Q: What does PBEsol on HSE06 bands + spin-orbit coupling give for trigonal selenium?
A: The isotropic average of the electron mobility at T = 300 K is 295.2 cm2/V·s, the μ$_e$ in the basal plane at 300 K is 193.5 cm2/V·s, the c-axis component of the electron mobility tensor at 300 K is 498.6 cm2/V·s, the average electron mobility in the strained plane at 300 K is 346.1 cm2/V·s, the electron mobility μ$_⊥$ (perpendicular to the strained plane, T = 300 K) is 193.5 cm2/V·s and the one-third of the trace of the hole mobility tensor at 300 K is 49.12 cm2/V·s.
Experiment gives it an electron mobility of 2 cm²/(V s) (293 K) and a hole mobility of 5 cm²/(V s) (gray, 298 K).